Task: estimate the GGA-PBEsol result for LiTaRuPb (F-43m, no. 216).
Answer: hole mass (harmonic mean over directions) 0.605 m_e, shear modulus (Hill average) 62.43 GPa, Young's modulus (Hill average) 166.0 GPa, elastic constant C11 221.4 GPa and elastic constant C12 132.6 GPa

Task: estimate the r²SCAN result for Sr3Ga2O6 (I4/mmm).
Answer: hole mass (harmonic mean over directions) 1.126 m_e

Task: estimate the r²SCAN result for CaTeF6 (Fm-3m, no. 225).
Answer: hole mass (harmonic mean over directions) 1.404 m_e

Q: What does vdW-DF2 give for MgZn3Se4 (Pm, no. 6)?
A: The hole mass (harmonic mean over directions) is 0.246 m_e.

Task: estimate the WC result for Zr2Co2BiSb (P-4m2) (1 + 1 superlattice).
Answer: hole mass (harmonic mean over directions) 1.266 m_e

Q: What does LDA give for TiSi3C4 (Amm2, no. 38) (remark: doubtful)?
A: The hole mass (harmonic mean over directions) is 1.979 m_e.

Q: What does WC give for BaSrSn2Se4 (P2/m, no. 10) (remark: doubtful)?
A: The hole mass (harmonic mean over directions) is 0.284 m_e.

Task: estimate the GGA-PBEsol result for LiMgP (R-3m).
Answer: hole mass (harmonic mean over directions) 0.420 m_e, shear modulus (Hill average) 38.86 GPa, Young's modulus (Hill average) 93.12 GPa, elastic constant C11 110.5 GPa and elastic constant C12 30.69 GPa

Task: estimate the r²SCAN result for BaInSnH (P3m1, no. 156).
Answer: hole mass (harmonic mean over directions) 0.076 m_e

Task: estimate the r2SCAN+D4 result for SiTeS (Ima2, no. 46).
Answer: hole mass (harmonic mean over directions) 1.001 m_e

Task: estimate the r²SCAN result for Cd6S5Se (P31m).
Answer: hole mass (harmonic mean over directions) 0.396 m_e

Task: estimate the LDA result for GaAl2As2Sb (I-4m2, no. 119).
Answer: hole mass (harmonic mean over directions) 0.158 m_e

Task: estimate the GGA-PBEsol result for BaSrSi8O18 (P312, no. 149).
Answer: hole mass (harmonic mean over directions) 2.042 m_e, shear modulus (Hill average) 73.42 GPa, Young's modulus (Hill average) 187.3 GPa, highest zone-centre vibration of the computed cell 1145 cm⁻¹, energy of mixing from BaSi4O9 and SrSi4O9 in the P-6c2 structure 1.430 meV/atom and Poisson's ratio (Hill average) 0.275

Task: estimate the vdW-DF3-opt1 result for ZrRuAl2 (F-43m, no. 216) (remark: doubtful: the gap is so narrow that the bands may be inverted).
Answer: hole mass (harmonic mean over directions) 0.424 m_e

Q: What does vdW-DF-C09 give for CoC2N2S2 (P-1, no. 2) (remark: doubtful: the gap is so narrow that the bands may be inverted)?
A: The hole mass (harmonic mean over directions) is 1.523 m_e.

Task: estimate the r²SCAN result for La4Sc2O9 (P3m1, no. 156).
Answer: hole mass (harmonic mean over directions) 5.513 m_e

Task: estimate the WC result for CsLiCdSe2 (I-4m2).
Answer: hole mass (harmonic mean over directions) 0.480 m_e

Task: estimate the mBJ result for CsRbLi4Bi2 (Pmm2, no. 25) (remark: doubtful).
Answer: hole mass (harmonic mean over directions) 0.398 m_e

Task: estimate the r2SCAN+D3(BJ) result for Au4S4IBr3 (P1) (remark: doubtful).
Answer: hole mass (harmonic mean over directions) 1.851 m_e

Task: estimate the OFR2 result for Fr3Cs3H2Cl4 (C2/m) (remark: doubtful).
Answer: hole mass (harmonic mean over directions) 8.615 m_e

Q: What does vdW-DF-cx give for Au2Hg2Sc2TeS5 (P1, no. 1)?
A: The hole mass (harmonic mean over directions) is 1.418 m_e.

Q: What does r²SCAN give for Cs2KRhCl6 (Fm-3m)?
A: The hole mass (harmonic mean over directions) is 3.972 m_e.

Q: What does GGA-PBEsol give for BaAg2HfSeS3 (P1, no. 1)?
A: The hole mass (harmonic mean over directions) is 0.343 m_e, the shear modulus (Hill average) is 11.52 GPa, the Young's modulus (Hill average) is 31.40 GPa, the highest zone-centre vibration of the computed cell is 351.8 cm⁻¹, the energy of mixing from BaAg2HfSe4 and BaAg2HfS4 in the I222 structure is 1.903 meV/atom and the Poisson's ratio (Hill average) is 0.363.

Q: What does HSE06 give for CaPdO3 (P6322, no. 182) (remark: doubtful)?
A: The hole mass (harmonic mean over directions) is 3.279 m_e.